compound	space group	case	theory	remark	result
interstitial H near the orthorhombic Hf0.5Zr0.5O2(100)/amorphous SiO2 interface	-	4.0 Å into the orthorhombic Hf0.5Zr0.5O2 from interface 2, bonded to 1 O at charge +1, bonded to 2 Hf + 1 Zr at charge -1	HSE06 hybrid DFT	one site in one model; shallow levels aren't counted	q_stable at EF = E_VBM of orthorhombic Hf0.5Zr0.5O2 1 e; thermodynamically stable charge state at EF = E_CBM of orthorhombic Hf0.5Zr0.5O2 -1 e
bixbyite diindium trioxide	Ia-3, #206	substitutional copper impurity at the indium site (CuIn), at the In site with 6 O neighbors (average distance 2.19 Å), spin moment 2 μB in the 0 charge state and 1 μB in the -1 charge state, with the 0 charge state in a metastable structure	r2SCAN + one-dimensional multiphonon theory with HSE06 coupling	other routes probably dominate; such values missed their lab check badly, and real capture can be far faster	electron-capture cross section of the 0 charge state at 300 K, direct multiphonon process 2.8e-18 cm²
reaction Ta(CH3)3Cl2* + AlCl3* → Ta(CH3)3Cl* + AlCl4* on the Al-terminated Al3Ta(110) surface	-	-	harmonic transition-state theory on r2SCAN+rVV10//rev-vdW-DF2	the same calculation in rev-vdW-DF2 missed its lab check on barriers; an adsorbed state has a lower form, perhaps behind a barrier; the barrier may be too low, as DFT didn't follow the whole path	log10 k_fwd (s⁻¹ per site, unit coverages) at 200 °C 5.1; log10 k_fwd (s⁻¹ per site, unit coverages) at 300 °C 6.1; log10 k_fwd (s⁻¹ per site, unit coverages) at 400 °C 6.9
the reaction Ni(EtCp)2* → Ni(cyclo[C(CHCH3)CHCHCHCH])(EtCp)* + H* on Al/Ni-terminated NiAl(110) precovered with 12.2 Al per nm²	-	1.64 nm² cell	optB88-vdW//rev-vdW-DF2	the same calculation in rev-vdW-DF2 missed its lab check on clean surfaces' barriers; it binds differently on the clean surface	TS energy shift, covered minus clean surface, gas-referenced -0.36 eV